At the HSE06@PBE level, cotunnite (plumbous chloride) (uniaxially strained by +1.6% along [100], zero transverse strain) shows a calculated band gap of 4.77 eV. Measurements on unstrained PbCl2 (orthorhombic, Pnma) find a band gap of 4.86 eV (5 K, from n=1 and n=2 excitons, assumed hydrogenic, exciton series).